Within HSE06 on r2SCAN geometries, an O atom (bonded to 3 In and 1 Zn; 2.79 Å from the defect) at an O vacancy holding two H (charge 0; as two H on metals; the missing O was bonded to 4 In; nearest metals In at 2.1 Å, In at 2.2 Å, In at 2.5 Å, In at 2.5 Å and Ga at 3.6 Å) in amorphous In-Ga-Zn oxide (In:Ga:Zn = 3:1:2) (remark: such values missed their lab check; a learned potential made the glass) is found to have a C_Q (e²qQ/h) of ¹⁷O of 3.70 MHz.

Within DFT-r2SCAN, an O atom (bonded to 2 In and 1 Zn; 3.33 Å from the defect) at interstitial H (charge -1; as a hydroxyl; nearest metals Zn at 2.4 Å, Zn at 2.5 Å, In at 2.9 Å, Zn at 3.0 Å and In at 3.1 Å) in amorphous indium-zinc oxide (1:2 In:Zn) (remark: such values missed their lab check; a learned potential made the glass; it may ionize in a larger cell; metals trap two of the electrons, and in HSE06 such forms are almost never as stable as charge +1; includes a lasting rearrangement of the glass) is found to have a C_Q (e²qQ/h) of ¹⁷O of 1.38 MHz and an electric field gradient asymmetry parameter of 0.63.

An O atom (bonded to 3 Ga at 1.85 to 1.93 Å) in amorphous In-Ga-Zn oxide (In:Ga:Zn = 1:3:6) (defect-free, quenched sample 7) was studied in LAK on r2SCAN geometries (remark: such values missed their lab check; a learned potential made the glass), where its C_Q (e²qQ/h) of ¹⁷O equals 5.12 MHz.

Within DFT-r2SCAN, an O atom (neighbours Zn at 1.97 Å (which has 4 O), Zn at 1.98 Å (4 O), Zn at 1.99 Å (4 O), In at 2.10 Å (5 O); 3.58 Å from the defect) at an O vacancy (charge +2; the missing O was bonded to 1 In and 2 Zn; nearest metals In at 2.1 Å, Zn at 2.3 Å, Zn at 2.4 Å, Zn at 3.1 Å and Zn at 3.1 Å) in amorphous indium-zinc oxide (1:5 In:Zn) (remark: such values missed their lab check; a learned potential made the glass) is found to have a C_Q (e²qQ/h) of ¹⁷O of 2.10 MHz and an electric field gradient asymmetry parameter of 0.66.

An O atom (bonded to 2 Ga and 1 Zn; 2.64 Å from the defect) at an O vacancy holding one H (charge -1; as H on metal; the missing O was bonded to 1 In and 2 Ga; nearest metals Ga at 1.9 Å, Ga at 1.9 Å, Zn at 3.0 Å, Ga at 3.1 Å and Ga at 3.2 Å) in a-In–Ga–Zn–O with cation ratio In:Ga:Zn = 1:2:1 was studied in HSE06 on r2SCAN geometries (remark: such values missed their lab check; a learned potential made the glass; it may ionize in a larger cell; metals trap two of the electrons, and in HSE06 such forms are almost never as stable as charge +1; includes a lasting rearrangement of the glass), where its C_Q (e²qQ/h) of ¹⁷O equals 5.32 MHz.

Within LAK on r2SCAN geometries, an O atom (bonded to 1 Ga and 2 Zn at 1.81 to 1.95 Å) in amorphous gallium-zinc oxide (2:1 Ga:Zn) (undefected host, quenched structure no. 5) (remark: such values missed their lab check; a learned potential made the glass) is found to have a C_Q (e²qQ/h) of ¹⁷O of 4.19 MHz.

An O atom (bonded to 3 Ga; 2.62 Å from the defect) at an O vacancy holding one H (charge -1; as H on metal; the missing O was bonded to 3 Ga; nearest metals Ga at 1.4 Å, Ga at 1.5 Å, Ga at 2.6 Å, Ga at 2.8 Å and Ga at 3.4 Å) in amorphous Ga2O3 was studied in DFT-r2SCAN (remark: such values missed their lab check; a learned potential made the glass; the structure isn't a minimum in HSE06; metals trap two of the electrons), where its C_Q (e²qQ/h) of ¹⁷O equals 4.87 MHz and its electric field gradient asymmetry parameter equals 0.70.

Within HSE06 on r2SCAN geometries, an O atom (bonded to 1 In and 2 Ga; 3.83 Å from the defect) at interstitial H (charge +1; as a hydroxyl; nearest metals Ga at 2.4 Å, Ga at 2.5 Å, In at 3.0 Å, Ga at 3.2 Å and Ga at 3.3 Å) in amorphous In-Ga oxide (In:Ga = 1:2) (remark: such values missed their lab check; a learned potential made the glass; includes a lasting rearrangement of the glass) is found to have a C_Q (e²qQ/h) of ¹⁷O of 5.40 MHz.